Computed values

WTaSTe$_3$ (P3m1), at 4 GPa by rev-vdW-DF2 → density of electronic states g(E) within roughly 0.2 eV on either side of the Fermi level 0.833 states/eV per atom
face-centered cubic aluminum by PBEsol → density of electronic states g(E) within roughly 0.2 eV on either side of the Fermi level 0.403 states/eV per atom, mean Fermi speed 14.15 10⁵ m/s, G$_{VRH}$ 31.19 GPa, aggregate Young's modulus Y (VRH) 83.16 GPa, Poisson's ratio (Voigt–Reuss–Hill average) 0.333, longitudinal wave velocity of the polycrystalline aggregate 6.709 km/s; vs experiment: shear modulus = 26 GPa (bulk), Young's modulus = 70.3 GPa (293 K), Poisson's ratio = 0.347 (treated as isotropic solid), longitudinal speed of sound = 6400 m/s (298 K)
Heusler TaRu$_2$Al, at 15 GPa by MS2 → density of electronic states g(E) within roughly 0.2 eV on either side of the Fermi level 0.036 states/eV per atom
W$_6$Mo (R$\bar{3}$), +1.5% biaxial strain in the (0001) plane by r²SCAN (remark: doubtful) → density of electronic states g(E) within roughly 0.2 eV on either side of the Fermi level 0.388 states/eV per atom
MoRu$_9$ (P$\bar{6}$m2), -1.5% biaxial strain in the (0001) plane, other dimensions held by PBE → density of electronic states g(E) within roughly 0.2 eV on either side of the Fermi level 0.831 states/eV per atom
PtPdSi (F$\bar{4}$3m) by SCAN → density of electronic states g(E) within roughly 0.2 eV on either side of the Fermi level 0.446 states/eV per atom, mean Fermi speed 6.522 10⁵ m/s
CoPt2NiSi4 (Pm) by PBEsol → density of electronic states g(E) within roughly 0.2 eV on either side of the Fermi level 0.289 states/eV per atom
ordered SnSi$_{1.5}$Ge$_{1.5}$C (R3m) by PBEsol → density of electronic states g(E) within roughly 0.2 eV on either side of the Fermi level 0.147 states/eV per atom
ZnGeTe$_2$ (P4/mmm) by SCAN → density of electronic states g(E) within roughly 0.2 eV on either side of the Fermi level 0.228 states/eV per atom, mean Fermi speed 6.150 10⁵ m/s
fluorite-type cobalt disilicide by r²SCAN → density of electronic states g(E) within roughly 0.2 eV on either side of the Fermi level 0.321 states/eV per atom, mean Fermi speed 7.872 10⁵ m/s
LuIn$_2$Ga (P4/mmm), -0.8% uniaxial strain along [100] by RPBE → density of electronic states g(E) within roughly 0.2 eV on either side of the Fermi level 0.406 states/eV per atom, mean Fermi speed 7.612 10⁵ m/s, longitudinal stress in uniaxial tension (+) or compression (−) -0.495 GPa
Ni4AlSi (P-6m2), on the lattice of Ni4InSi by PBEsol → density of electronic states g(E) within roughly 0.2 eV on either side of the Fermi level 0.585 states/eV per atom
PtNi$_3$SiGe$_3$ (Pm), on the lattice of CoNi3SiGe3 by PBEsol → density of electronic states g(E) within roughly 0.2 eV on either side of the Fermi level 0.296 states/eV per atom
PbCdSe$_2$ (P4/mmm) by LAK → density of electronic states g(E) within roughly 0.2 eV on either side of the Fermi level 0.098 states/eV per atom
technetium mononitride (Pm$\bar{3}$m) by PBE → density of electronic states g(E) within roughly 0.2 eV on either side of the Fermi level 0.661 states/eV per atom, G$_{VRH}$ 164.6 GPa, aggregate Young's modulus Y (VRH) 423.0 GPa, energy per atom referenced to the NiAs-type structure -141.5 meV/atom, Poisson's ratio (Voigt–Reuss–Hill average) 0.285, longitudinal wave velocity of the polycrystalline aggregate 8.018 km/s
RuPdGe (P4/nmm) by PBEsol → density of electronic states g(E) within roughly 0.2 eV on either side of the Fermi level 1.269 states/eV per atom
Rb$_2$ZnPtCl$_6$ (P$\bar{3}$m1) by PBEsol (remark: doubtful: a missing or small moment may come from starting with too little spin, or none) → density of electronic states g(E) within roughly 0.2 eV on either side of the Fermi level 0.690 states/eV per atom
SnCd$_3$Se$_2$Te$_2$ (P4mm) by rev-vdW-DF2 → density of electronic states g(E) within roughly 0.2 eV on either side of the Fermi level 0.270 states/eV per atom
Bi$_2$RuFeO$_6$ (C2/m), at 4.5 GPa by r²SCAN → density of electronic states g(E) within roughly 0.2 eV on either side of the Fermi level 0.306 states/eV per atom, degree of spin polarisation around E$_F$ -84.64 %, largest on-site spin moment 3.989 μ_B
ordered Hf$_{0.5}$Ti$_{0.5}$N (Pmmn) by r²SCAN → density of electronic states g(E) within roughly 0.2 eV on either side of the Fermi level 0.359 states/eV per atom
1T-PtSe2 (P-3m1), -2% biaxial strain in the (0001) plane by LDA → density of electronic states g(E) within roughly 0.2 eV on either side of the Fermi level 0.267 states/eV per atom
ordered NbAs$_{0.5}$P$_{0.5}$ (Imm2) by PBE (remark: doubtful) → density of electronic states g(E) within roughly 0.2 eV on either side of the Fermi level 0.172 states/eV per atom, mean Fermi speed 3.120 10⁵ m/s
TiNbN2 (I41/amd) by PBE → density of electronic states g(E) within roughly 0.2 eV on either side of the Fermi level 0.456 states/eV per atom
PdSiC (F$\bar{4}$3m) by TPSS → density of electronic states g(E) within roughly 0.2 eV on either side of the Fermi level 0.483 states/eV per atom, mean Fermi speed 5.183 10⁵ m/s
D022-TiGa$_3$ by PBEsol → density of electronic states g(E) within roughly 0.2 eV on either side of the Fermi level 0.361 states/eV per atom
Ni2Al3 (P-3m1), on the lattice of Pt2Al3 by r²SCAN → density of electronic states g(E) within roughly 0.2 eV on either side of the Fermi level 0.266 states/eV per atom
HfTaTi2Si4 (Pmmm) by PBEsol → density of electronic states g(E) within roughly 0.2 eV on either side of the Fermi level 0.562 states/eV per atom
B1 Hf4 N1 S2 (No. 164) by PBE (remark: doubtful) → density of electronic states g(E) within roughly 0.2 eV on either side of the Fermi level 0.120 states/eV per atom
As3Se2S (P-3m1) by LDA → density of electronic states g(E) within roughly 0.2 eV on either side of the Fermi level 0.549 states/eV per atom
PtNi$_3$Si$_4$ (R3), -3% biaxial strain in the (0001) plane by PBE → density of electronic states g(E) within roughly 0.2 eV on either side of the Fermi level 0.414 states/eV per atom, E$_{strained}$ − E$_{unstrained}$ 14.13 meV/atom, half-trace of the in-plane stress tensor (compression negative) -6.208 GPa
Pt$_5$NiSi$_3$ (Amm2), -3% biaxial strain in the (001) plane by revPBE → density of electronic states g(E) within roughly 0.2 eV on either side of the Fermi level 0.218 states/eV per atom
Nb2VN3 (Immm), at 1.5 GPa by WC → density of electronic states g(E) within roughly 0.2 eV on either side of the Fermi level 0.590 states/eV per atom, degree of spin polarisation around E$_F$ 17.29 %, largest on-site spin moment 0.815 μ_B